Calculated properties

Task: estimate the HSE06 on r2SCAN geometries result for a Zn atom (bonded to 4 O at 1.95 to 2.08 Å) in amorphous InGaZnO4 generated with a cooling rate of 270 K/ps (defect-free, quenched sample 2) (remark: such values missed their lab check; a learned potential made the glass).
Answer: quadrupole coupling C_Q of ⁶⁷Zn 24.2 MHz